Crystal  Case  Functional  Remark  Result
clean Co(0001) surface  reaction Hf(NMe2)4 → Hf(NMe2)3* + NMe2* (Hf(NMe2)4 = tetrakis(dimethylamido)hafnium) at a full inhibitor layer of butylphosphonic acid (bound by BuPO3H2 → PC4H10O3* + ½ H2; 5.4 per nm²), less one molecule per cell,, 1.47 nm² supercell, gas pressure 10 Pa  transition-state theory on r²SCAN+rVV10  not checked against measurements; a structure isn't fully relaxed; from a constrained structure, not a true saddle; the final products' energy is unknown; the inhibitors move aside, over an unknown barrier; with estimated vibrations  log10 of the net rate per site in s⁻¹, ignoring competing reactions (150 °C) -57.9; log10 of the net rate per site in s⁻¹, ignoring competing reactions (250 °C) -47.8; log10 of the net rate per site in s⁻¹, ignoring competing reactions (350 °C) -41.0
clean TiN(100)  reaction [C6H5O3P]H* + Ru(EtCp)2 → [C6H5O3P]Ru(EtCp)* + EtCpH (Ru(EtCp)2 = bis(ethylcyclopentadienyl)ruthenium) at a full inhibitor layer of phenylphosphonic acid (bound by PhPO3H2 → PC6H6O3* + ½ H2; 4.5 per nm²), less one molecule per cell,, 1.78 nm² supercell, gas pressure 10 Pa  transition-state theory on r²SCAN+rVV10  not checked against measurements; a higher saddle may lie on the way; no saddle was found; the products lie above the transition state; with estimated vibrations  log10 of the net rate per site in s⁻¹, ignoring competing reactions (150 °C) -26.3; log10 of the net rate per site in s⁻¹, ignoring competing reactions (250 °C) -20.5; log10 of the net rate per site in s⁻¹, ignoring competing reactions (350 °C) -16.7
amorphous HfO2 with 6.7 OH per nm², carrying the product of Ru(chd)(CO)3 → Ru(chd)(CO)2* + CO  reaction Ru(chd)(CO)2* + H2 → Ru(chd)(CO)2(H2) (which leaves the surface), 1.19 nm² cell, gas at 10 Pa  transition-state theory on HSE06-D3(BJ)//r²SCAN+rVV10  not checked against measurements; one patch of a glass that a learned potential made  log10 of the net rate per site in s⁻¹, ignoring competing reactions (150 °C) -2.5; log10 of the net rate per site in s⁻¹, ignoring competing reactions (250 °C) -0.6; log10 of the net rate per site in s⁻¹, ignoring competing reactions (350 °C) 0.3; log10 of the net rate per site in s⁻¹, ignoring competing reactions (450 °C) 0.9
(110)-oriented W with a (2×1) superstructure of O in threefold hollows (one O per two surface W atoms)  reaction MoO2Cl2 → MoO2Cl* + Cl* at a full inhibitor layer of aniline (bound by aniline → C6H6N* + ½ H2; 3.5 per nm²), less one molecule per cell,, 1.70 nm² supercell, gas pressure 10 Pa  transition-state theory on rev-vdW-DF2//r²SCAN+rVV10  not checked against measurements; an unconfirmed saddle; the product can fall back, so it assumes a further step that takes 1 s; with estimated vibrations  log10 of the net rate per site in s⁻¹, ignoring competing reactions (250 °C) -2.6; log10 of the net rate per site in s⁻¹, ignoring competing reactions (400 °C) -1.9; log10 of the net rate per site in s⁻¹, ignoring competing reactions (550 °C) -3.0
a-SiO2 (4.1 OH/nm²)  reaction O-H* + Y(MeCp)3 → O-Y(MeCp)2* + MeCpH (Y(MeCp)3 = tris(methylcyclopentadienyl)yttrium) at a full inhibitor layer of (dimethylamino)trimethylsilane (bound by SiMe3(NMe2) + H* → SiC3H9* + C2H7N; 2.8 per nm²), less one molecule per cell,, 1.45 nm² supercell, gas pressure 10 Pa  transition-state theory on ωB97M-V//r²SCAN+rVV10  not checked against measurements; one patch of a glass that a learned potential made; the slab has a lower form; with estimated vibrations  log10 of the net rate per site in s⁻¹, ignoring competing reactions (150 °C) -1.2; log10 of the net rate per site in s⁻¹, ignoring competing reactions (250 °C) -1.6; log10 of the net rate per site in s⁻¹, ignoring competing reactions (350 °C) -1.8
clean Mo(110) surface  reaction MoF6 → MoF4* + F* + F* at a full inhibitor layer of (dimethylamino)trimethylsilane (bound by SiMe3(NMe2) → SiC5H14N* + ½ H2; 2.0 per nm²), less one molecule per cell,, 1.54 nm² supercell, gas pressure 10 Pa  transition-state theory on rev-vdW-DF2//r²SCAN+rVV10  not checked against measurements; from a constrained structure, not a true saddle; other bonds change too; with estimated vibrations  log10 of the net rate per site in s⁻¹, ignoring competing reactions (250 °C) 4.2; log10 of the net rate per site in s⁻¹, ignoring competing reactions (400 °C) 4.1; log10 of the net rate per site in s⁻¹, ignoring competing reactions (550 °C) 4.1
clean Ru(0001) surface  reaction Ru(tmm)(CO)3 → Ru(tmm)(CO)2* + CO* (Ru(tmm)(CO)3 = tricarbonyl(trimethylenemethane)ruthenium) at a full inhibitor layer of (3-aminopropyl)triethoxysilane (bound by APTES → SiC9H22NO3* + ½ H2; 1.3 per nm²), less one molecule per cell,, 1.57 nm² supercell, gas pressure 10 Pa  transition-state theory on rev-vdW-DF2//r²SCAN+rVV10  not checked against measurements; from a constrained structure, not a true saddle; with estimated vibrations  log10 of the net rate per site in s⁻¹, ignoring competing reactions (150 °C) 4.2; log10 of the net rate per site in s⁻¹, ignoring competing reactions (250 °C) 4.2; log10 of the net rate per site in s⁻¹, ignoring competing reactions (350 °C) 4.1
clean Cu(111) surface  reaction HfCp(NMe2)3 → Hf(C5H5)(NMe2)2* + NMe2* (HfCp(NMe2)3 = (cyclopentadienyl)tris(dimethylamido)hafnium) at a full inhibitor layer of butyltrihydroxysilane (bound by Si(nBu)(OH)3 → SiC4H11O3* + ½ H2; 5.4 per nm²), 1.48 nm² supercell, gas pressure 10 Pa  transition-state theory on r²SCAN+rVV10  not checked against measurements; a surface atom is drawn up, over an unknown barrier; from a constrained structure, not a true saddle; its electronic state is in doubt; the final products' energy is unknown; the reference layer relaxed to a lower form; with estimated vibrations  log10 of the net rate per site in s⁻¹, ignoring competing reactions (150 °C) -43.5; log10 of the net rate per site in s⁻¹, ignoring competing reactions (250 °C) -36.2; log10 of the net rate per site in s⁻¹, ignoring competing reactions (350 °C) -31.3